Computed values

rev-vdW-DF2 on r²SCAN+rVV10 geometries predicts that K adatom on porous free-standing graphene lacking one six-atom ring, with 6 in-plane O atoms taking the place of the rim atoms (remark: the same calculation in r2SCAN+rVV10 missed its lab check) has a maximum binding energy over all sites, relative to the free atom (positive = bound) of 2.26 eV and an energy change from an adatom on the pristine sheet to the most stable site of -1.01 eV.